Calculated properties

| Formula | Symmetry | System | Method | Remark | Result |
|---|---|---|---|---|---|
| 4H-SiC | P63mc | Ir on Si's site, in its lowest form at each charge | HSE06 hybrid DFT | its two charges lie on unlike sites or axes; not checked against measurements | charge-state transition level (+/0) referenced to the VBM 1.75 eV; pressure coefficient of ε(+1/0) − EV 3 meV/GPa; ∂(E_CBM − ε(+1/0))/∂P 0 meV/GPa |
| ordered Ge0.25Si0.75 | #115 | yttrium atom occupying a silicon lattice site (Y_Si), ordered alloy, host site 2g (neighbors: 2 × Si, 2 × Ge, ⟨d⟩ = 2.38 Å) | G0W0@r2SCAN + r2SCAN relaxation energies | a charge may not be stable; less sure for a partly filled d or f shell; not converged with the cell's size; not checked against measurements | charge-state transition level (+/0) referenced to the VBM 0.36 eV; charge-state transition level (0/−) referenced to the VBM 0.42 eV |
| wurtzite CdSe | - | zinc interstitial (Zn_i) | r2SCAN+rVV10 with HSE06 band edges | a lower state may be missing; spin-orbit coupling matters here, and is left out | charge-state transition level (+/0) referenced to the VBM 1.54 eV; charge-state transition level (+/0) under the CBM 0.05 eV |
| diamond cubic Si | #227 | nitrogen interstitial (N_i), total magnetic moment 1 μB for q = 0 and 0 μB for q = -1, metastable configuration at q = 0 | HSE06 hybrid DFT | - | charge-state transition level (0/−) referenced to the VBM 0.36 eV; charge-state transition level (0/−) under the CBM 0.78 eV |
| substitutional W at one S site next to a vacant S site in the same S plane of freestanding single-layer 2H-WS2 | - | - | r2SCAN+rVV10 + SOC | such values missed their lab check | charge-state transition level (+/0) referenced to the VBM 0.13 eV; charge-state transition level (+/0) under the CBM 1.58 eV; defect level ε(+1/0) with respect to the vacuum level -5.59 eV; charge-state transition level (0/−) referenced to the VBM 1.41 eV; charge-state transition level (0/−) under the CBM 0.30 eV; defect level ε(0/-1) with respect to the vacuum level -4.31 eV |
| h-BN | P63/mmc | Ba on B's site | DD-RSH-CAM | this method missed its lab check | charge-state transition level (0/−) referenced to the VBM 2.76 eV; charge-state transition level (0/−) under the CBM 3.97 eV |
| Sb on S's site in free-standing monolayer 1T-HfS2 | - | - | HSE06 hybrid DFT | such values missed their lab check | charge-state transition level (2+/+) referenced to the VBM 0.73 eV; charge-state transition level (2+/+) under the CBM 1.45 eV; defect level ε(+2/+1) with respect to the vacuum level -6.33 eV; charge-state transition level (+/0) referenced to the VBM 1.17 eV; charge-state transition level (+/0) under the CBM 1.01 eV; defect level ε(+1/0) with respect to the vacuum level -5.88 eV |
| wurtzite AlN | - | germanium atom occupying a nitrogen lattice site (Ge_N), spin-polarized, total moment 1 μB at charge state 0 and 0 μB at charge state -1 | DD-r2SCAN | - | charge-state transition level (0/−) referenced to the VBM 3.47 eV; charge-state transition level (0/−) under the CBM 3.18 eV |